First-principles data

| compound | space group | case | functional | result |
|---|---|---|---|---|
| Ge4Si | Imma | -2.25% biaxial strain in the (010) plane, other dimensions held | PBEsol | mean distance to the nearest neighbour 2.392 Å; shortest distance from Ge to its first shell of neighbours 2.393 Å; longest distance from Ge to its first shell of neighbours 2.423 Å |
| nickel cobalt oxide (NiCoO2) | R-3m | on the lattice of PtCoO2 | PBEsol | mean distance to the nearest neighbour 1.919 Å; mean distance from the Ni site to its 2 nearest neighbours 1.916 Å |
| strontium zinc nitride (SrZn2N2) | P2/m | +1.6% uniaxial strain along [100], other dimensions held | r²SCAN | mean distance to the nearest neighbour 2.100 Å; shortest distance from Sr to its first shell of neighbours 2.678 Å; longest distance from Sr to its first shell of neighbours 3.456 Å |
| titanium palladium germanide (TiPdGe2) | Pmn2_1 | +2.25% shear strain between [001] and [100] | PBEsol | mean distance to the nearest neighbour 2.559 Å; shortest distance from Ti to its first shell of neighbours 2.603 Å; longest distance from Ti to its first shell of neighbours 2.687 Å |
| TiHf2GeO8 | P2/m | on the lattice of Hf2SnGeO8 | PBEsol | mean distance to the nearest neighbour 1.987 Å; mean distance from the Ti site to its 6 nearest neighbours 2.005 Å |
| SnCuO2 | - | sheet, -1.6% uniaxial strain along a shortest lattice vector | PBEsol | mean distance to the nearest neighbour 1.991 Å; height between the outermost atoms 1.540 Å; shortest distance from O to its first shell of neighbours 1.902 Å; longest distance from O to its first shell of neighbours 1.938 Å; transverse strain in the plane 0.771 % |
| stannite HgCu2SiTe4 | - | +1.5% uniaxial strain along [110], other dimensions held | r²SCAN | mean distance to the nearest neighbour 2.606 Å; shortest distance from Cu to its first shell of neighbours 2.583 Å; longest distance from Cu to its first shell of neighbours 2.589 Å |
| tantalum tungsten telluride (TaWTe4) | - | nanosheet, -1.5% biaxial strain in its plane | PBE | mean distance to the nearest neighbour 2.753 Å; height between the outermost atoms 3.870 Å; shortest distance from Ta to its first shell of neighbours 2.789 Å; longest distance from Ta to its first shell of neighbours 2.817 Å |
| Sn4SSeTe2 | P2/m | +3% biaxial strain in the (001) plane, other dimensions held | PBE | mean distance to the nearest neighbour 3.086 Å; shortest distance from Sn to its first shell of neighbours 3.022 Å; longest distance from Sn to its first shell of neighbours 3.264 Å |
| beta-tin nitride | - | -4.5% uniaxial strain along [0001], other dimensions held | PBEsol | mean distance to the nearest neighbour 2.002 Å; shortest distance from N to its first shell of neighbours 2.001 Å; longest distance from N to its first shell of neighbours 2.048 Å |
| tantalum ditelluride (TaTe2) | - | nanosheet, on the lattice of PtTe2 | PBEsol | mean distance to the nearest neighbour 2.835 Å; height between the outermost atoms 3.349 Å; mean distance from the Ta site to its 6 nearest neighbours 2.835 Å |
| intermetallic Zr4PtZn | C2/m | +3% uniaxial strain along [100], other dimensions held | PBEsol | mean distance to the nearest neighbour 2.897 Å; shortest distance from Zr to its first shell of neighbours 2.894 Å; longest distance from Zr to its first shell of neighbours 3.827 Å |
| hafnium zirconium niobium nitride (Hf2ZrNb2N5) | R3m | +3.6% uniaxial strain along [11-20], other dimensions held | PBEsol | mean distance to the nearest neighbour 2.213 Å; shortest distance from Nb to its first shell of neighbours 2.202 Å; longest distance from Nb to its first shell of neighbours 2.287 Å |
| InTaPCl | - | nanosheet | PBE | mean distance to the nearest neighbour 2.535 Å; height between the outermost atoms 5.930 Å; lattice constant a 3.300 Å; mean distance from the Cl site to its 3 nearest neighbours 2.573 Å |
| Sn3Ge5C2 | Imm2 | +3% biaxial strain in the (001) plane, other dimensions held | PBE | mean distance to the nearest neighbour 2.398 Å; shortest distance from Ge to its first shell of neighbours 2.249 Å; longest distance from Ge to its first shell of neighbours 2.678 Å |
| Al4PAs2Sb | Pm | +2.4% uniaxial strain along [001], other dimensions held | PBEsol | mean distance to the nearest neighbour 2.469 Å; shortest distance from As to its first shell of neighbours 2.470 Å; longest distance from As to its first shell of neighbours 2.525 Å |